First-principles data

Sb3AlNAs3 (Cm) | LDA | volume: 23.7 Å³/atom
RuPdSi₂ (Fm3̄m), in the RuPdGa₂ lattice | HISS | calculated band gap: 0.00 eV
Hf₃TaC₂N₂ (Cmmm) | PBEsol | bulk modulus: 287 GPa
TiNH (F4̄3m) | r2SCAN | volume: 8.4 Å³/atom
CdGa4P4Se (R3m) | PBEsol | energy of formation: -0.40 eV/atom
ZnGa₂SnN₄ (I4̄) | revPBE0 | calculated band gap: 2.62 eV
Ca₄Fe (Pm3̄m) | PBEsol | elastic constant C44: 11.19 GPa | largest spin moment on one atom: 2.224 μB | Poisson's ratio (Hill average): 0.241 | longitudinal speed of sound in a polycrystal: 4.398 km/s | transverse speed of sound in a polycrystal: 2.569 km/s | elastic Debye temperature: 262.0 K
SnAsSe (Pnna) | PBEsol (remark: doubtful: it includes the strain energy of another functional's geometry) | energy of formation: -0.16 eV/atom
YIn₂GaN₄ (P3m1), in the ScIn₂GaN₄ lattice | HSE06 | calculated band gap: 1.89 eV
MgTi₂Zr (P4mm) | r2SCAN-L | energy of formation: 0.03 eV/atom
MoRuAg (I4mm) | r2SCAN | volume: 15.8 Å³/atom
CsNaMoCl6 (P312) | TASK | net moment: 0.22 μB/atom
Ni₂Cd₃ (P3̄m1), in the Pd₂Cd₃ lattice | r2SCAN (remark: without LO-TO splitting) | top optical phonon: 160 cm-1
Sr₄Mn₄Sn₃Ge (I4mm) | HSE06 (remark: not the ground state; doubtful) | energy of formation: -0.49 eV/atom
1T-PtTe₂, +0.5% [112̄0] uniaxial strain | PBEsol | lowest optical phonon at the zone centre (negative if imaginary): 104.1 cm⁻¹
Ba₂NiTeO₆ (Fm3̄m) | r2SCAN (remark: not the ground state) | calculated band gap: 1.54 eV
LaLu2Ga2 (Fmmm) | PBEsol | calculated band gap: 0.00 eV
ScRhCuMg (F4̄3m) | HSE06 | lowest optical phonon at the zone centre (negative if imaginary): 111.9 cm⁻¹
LuZnAl (Imma) | r2SCAN | phonon-limited resistivity at 300 K: 17.3 μΩ cm
hexagonal V₂N | PBEsol | energy of formation: -1.12 eV/atom; vs lab value: formation enthalpy -264.5 kJ/mol (298 K)
SrLaAg₂Bi₂ (P3̄m1) | PBEsol | volume: 28.2 Å³/atom
Pd₂Si (P4/nmm) | PBEsol | lowest optical phonon at the zone centre (negative if imaginary): 72.62 cm⁻¹ | resistivity from phonons at 300 K (along c): 21.79 μΩ cm | electron-phonon coupling constant λ: 0.204 | electrons' mean free path at 300 K: 16.81 nm; vs lab value: Pd2Si (Fe2P type, P-62m): resistivity 13.7 μΩ cm (single crystal, along c, 298 K)
Sr₂Fe₂OSe₂F₂ (I4/mmm), under 12 GPa | HSE06 | net moment: 0.89 μB/atom
Hg₃Cd₃SeTe₅ (P3m1) | PET-MAD-S 1.6 (machine-learned potential) | lowest optical phonon at the zone centre (negative if imaginary): 13.66 cm⁻¹ | mean lattice thermal conductivity at 300 K: 1.155 W/(m K) | lattice thermal conductivity across the c axis at 300 K: 1.157 W/(m K) | lattice thermal conductivity along the c axis at 300 K: 1.152 W/(m K) | mean lattice thermal conductivity at 300 K with a single isotope of each element: 1.160 W/(m K)
HfMnPtRh (F4̄3m) | LDA | energy of formation: -0.50 eV/atom
TiNbCoSi₂ (I4̄m2), under 5 GPa | r2SCAN | change in volume: -3.083 %
InGaAl₂Sb₃As (Cm) | HSE06 | calculated smallest direct gap: 1.222 eV
HfTiZnIn (P4mm) | LDA | volume: 17.2 Å³/atom
Sb₃Ga₂N₄As (R3m) | HSE12s | calculated band gap: 0.00 eV
AgAl₅ (P3̄m1) | HSE12s | density of states within about 0.2 eV of the Fermi level: 0.321 states/eV per atom
SnPb₃C₂Ge₂ (Pmm2) | r2SCAN | energy of formation: 0.88 eV/atom
Ge₄SSe₂Te (R3m) | PBE0 | calculated smallest direct gap: 1.538 eV